DFT results

HfPd2In (P4/mmm), Pb dopant on an In site, under +1.6% of biaxial strain in the (001) plane (on the ordered crystal's own axes), 1 in 8 | SOGGA11 (remark: doubtful: it includes the strain energy of another functional's geometry) | substitution energy 0.28 eV
cubic CaF2, Ti dopant on a Ca site, 1 in 16 | HSE06 hybrid DFT | substitution energy 2.61 eV
Ti3B4 (C2/m), Ag substituting for Ti (7-fold site), 1 in 15 | DFT (PBEsol) | substitution energy 3.29 eV
Ba2TaRuO6 (Fm-3m), Sb dopant on a Ta site, 1 in 4 | MACE-MPA-0 (machine-learned potential) | substitution energy 6.26 eV
Mg2PN3 (Cmc2_1), Nb dopant on a Mg site, 1 in 12 | DFT (PBEsol) | substitution energy 3.89 eV
ZnAlNO (Pmc2_1), Cl dopant on an O site, 1 in 8 | DFT (PBEsol) | substitution energy 4.83 eV
Mo3Al2C (P4_132), vanadium dopant on a Mo site, 1 in 12 | r2SCAN+SOC (remark: doubtful: it includes the strain energy of another functional's geometry) | substitution energy -0.73 eV
Ba2Al7Ge (P-4m2), Si substituting for Al (site 3 of 5), 1 in 28 | PET-MAD-S 1.6 (machine-learned potential) | substitution energy -0.05 eV
In3Ga3As2Sb4 (P3m1), Cd dopant on an In site (site 1 of 3), 1 in 9 | MS1 (remark: doubtful: it includes the strain energy of another functional's geometry) | substitution energy 0.32 eV
CdCN2 (R-3m), Mn dopant on a Cd site, 1 in 13 | DFT (PBEsol) | substitution energy -0.10 eV
MnPtNi2N (P4/mmm), Fe substituting for Mn, 1 in 8 | r2SCAN meta-GGA | substitution energy 0.80 eV
AlPS3Se (P1), Br dopant on a S site (site 2 of 3), 1 in 18 | DFT (PBEsol) | substitution energy 0.55 eV
In6PAs2Sb3 (P1), Sn dopant on an In site (site 5 of 6), 1 in 12 | r2SCAN meta-GGA (remark: doubtful) | substitution energy 0.80 eV
PtIn2 (Fm-3m), Hf substituting for In, 1 in 16 | MACE-MPA-0 (machine-learned potential) | substitution energy -0.73 eV
Hf2Ti3Nb3C4 (P3m1), N dopant on a C site (site 3 of 4), 1 in 16 | SevenNet-l3i5 (machine-learned potential) | substitution energy -1.00 eV
ZrAuCu (P-6m2), Zn dopant on a Cu site, 1 in 12 | SOGGA11 (remark: doubtful: it includes the strain energy of another functional's geometry) | substitution energy -0.34 eV